| compound | symmetry | system | theory | heat of formation [eV per atom] |
|---|---|---|---|---|
| ScAlSe3 | C2/m | no spin | r2SCAN+rVV10 | -1.5 |
| tellurium(II) iodide | I41/amd | - | r2SCAN+rVV10 | 0.0 |
| CaCr3Cs3I12Rb | R-3 | - | r2SCAN+rVV10 | -1.2 |
| La4O5 | P-3m1 | - | r²SCAN | -3.4 |
| ordered GeSe0.8S0.2 | C2/m | - | HSE06+D3 | -0.3 |
| CrPdSe3 | P21/m | - | r2SCAN+rVV10 | -0.6 |
| BF6P | P212121 | - | r2SCAN+rVV10 | -2.8 |
| N5Nb2SrTi | Cmcm | - | r²SCAN | -1.3 |